Computed values

| compound | space group | theory | remark | result |
|---|---|---|---|---|
| triclinic K$_3$IrO$_5$ | P1 | r²SCAN | the crystal is unstable | O$_2$ release energy 1.33 eV per molecule |
| trigonal NdPa$_2$O$_6$ | P-3m1 | r²SCAN | - | O$_2$ release energy 11.56 eV per molecule; first-step weight loss due to O$_2$ release 4.6 % |
| monoclinic WAs$_2$O$_7$ | P2$_1$ | r²SCAN+U | the crystal is unstable | O$_2$ release energy 2.45 eV per molecule |
| Sr9Fe5WO21 | C2/m | r²SCAN+U | the crystal is unstable | O$_2$ release energy 1.44 eV per molecule |
| LiAg3W2O8 | Pnnm | r²SCAN+U | the crystal is unstable | O$_2$ release energy 1.15 eV per molecule |